Computed values

With r2SCAN meta-GGA, we obtain for Mo12NiSi3 (No. 47) an elastic constant (C11) of 504 GPa, an elastic constant (C12) of 146 GPa, an elastic constant (C13) of 148 GPa, an elastic constant (C22) of 506 GPa, an elastic constant (C23) of 145 GPa and an elastic constant (C33) of 502 GPa.
Calculations on K2BaThSe4 (No. 10) with r²SCAN+rVV10 yield a band centre from the valence band top (filled shells, Th 5f) of -0.81 eV, an electrons per atom (filled shells, Se 4p) of 5.0 and a band centre from the valence band top (filled shells, Se 4p) of -1.17 eV.